First-principles data

## La2PI (space group P-3m1)
r²SCAN results
computed VBM–CBM gap: 0.0 eV

## elpasolite cesium lithium lanthanum bromide
r2SCAN+rVV10 results
ρ_calc: 4.22 g/cm3
decomposition energy (negative if stable): 14 meV atom⁻¹
E_coh: 3.74 eV atom⁻¹
observed: Cs2LiLaBr6 (elpasolite, Fm-3m): density = 4.2 g/cm³ (single crystal, Ce-doped)

## CsRbAu (space group Pnma)
r²SCAN results
ρ_calc: 4.95 g/cm3
decomposition energy (negative if stable): 49 meV atom⁻¹
E_coh: 1.82 eV atom⁻¹
DOS at E_F: 0.91 per eV per atom

## CsI3O2 (space group R-3m)
r2SCAN+rVV10 results
net magnetization: 0.0 μ_B/atom

## BaSr2GaS4Cl (space group I4/mcm)
r²SCAN results
clamped-ion permittivity ε_∞ computed with the r2SCAN functional: 4.62

## LiRhH2 (space group R-3m)
r²SCAN results
computed VBM–CBM gap: 0.0 eV

## Ti2InH2 (space group I4/mmm)
r²SCAN results
cell volume per atom: 12 Å³ per atom

## Be2Ti3N4 (space group R-3m)
GGA-PBE results
net magnetization: 0.0 μ_B/atom

## β-strontium cyanamide
r²SCAN results
highest Γ-point phonon frequency without LO–TO splitting: 2040 cm-1
frequency of the strongest IR mode between 1800 and 2500 cm⁻¹: 2040 cm-1
relative contribution of the most intense infrared peak in the range 1800–2500 cm⁻¹ to the total intensity of the whole spectrum: 81 %
I_IR of the most intense line in the range 1800–2500 cm⁻¹: 3340 km/mol per formula unit
summed intensity of all IR-active modes within 1800–2500 cm⁻¹ per unit volume: 48.56 km/mol per Å³

## Nb9O21(PO4) (space group I-4)
r2SCAN with independent particles and HSE06's gap, where absorption reaches 1 per μm results
remark: by direct transitions alone, 0.57 eV above the indirect gap
absorption onset (α = 1 μm⁻¹): 4.26 eV

## K3Au3Sb2 (space group R-3m)
r2SCAN+rVV10 results
net magnetization: 0.0 μ_B/atom

## OsIrBeB2 (space group P4/nmm)
r²SCAN results
ρ_calc: 13.96 g/cm3
decomposition energy (negative if stable): 64 meV atom⁻¹
E_coh: 6.62 eV atom⁻¹
DOS at E_F: 0.20 per eV per atom

## ordered Hf0.5Zr0.5N (space group R-3m)
r²SCAN results
ΔE_f: -1.9 eV atom⁻¹

## Cs2PtH6 (space group Fm-3m)
r2SCAN+D3 results
cell volume per atom: 20 Å³ per atom

## LaRhIn5 (space group P4/mmm)
linear response in PBEsol results
total EPC strength: 0.24

## Sc2Zr3S7 (space group P-1)
r2SCAN, from the optical spectrum results
intraband plasma frequency: 3.72 eV